Computed values

O vacancy in the interfacial region of orthorhombic HfO2(100) on amorphous SiO2, 0.7 Å into the orthorhombic HfO2 from interface 1, total charge 0, reaction: among the atoms of the O vacancy + H2, a step that breaks O-Si and forms Hf-O and Hf-H / HISS (remark: one path at one site in one model; the start was held apart, and is no minimum; not checked against measurements) / energy of the initial state relative to the neutral site alone and H2 in the gas: -0.21 eV
amorphous form of InGaZnO4, Zn atom (bonded to 5 O at 1.93 to 2.25 Å), non-defective cell, melt-quench realization 3 / LAK on r2SCAN geometries (remark: such values missed their lab check; a learned potential made the glass) / quadrupole coupling C_Q of ⁶⁷Zn: -31.8 MHz